Simulation summary

DFT-PBEsol gives an ultrathin sheet of vanadium(IV) sulfide (on the lattice of SnS2) an average DOS within approximately ±0.2 eV of the Fermi level of 1.235 states/eV per atom, a degree of spin polarisation around E_F of 97.08 % and a largest local magnetic moment (spin contribution) of 1.205 μ_B. PET-OMAD-S (machine-learned potential) gives cubic Cd₄Se₃S (Pm3̄m, no. 221) (+2% biaxial strain in the (001) plane) an E(ε) − E(0) of 7.191 meV per atom and a mean in-plane stress (negative in compression) of 2.492 GPa.